Calculated properties

Task: estimate the r²SCAN+U+rVV10 result for KAg2MoBr8 [No. 2].
Answer: magnetisation 0.087 T and spin polarisation at Fermi level 39 %